r2SCAN predicts that CaMg2(PO4)2 (#147) has an electron effective mass in the ab plane of 0.50 m_0 and an electron effective mass along c of 0.55 m_0.

r2SCAN gives LaIr2Sb2 (#129) a mean atomic volume of 22 Å³/atom.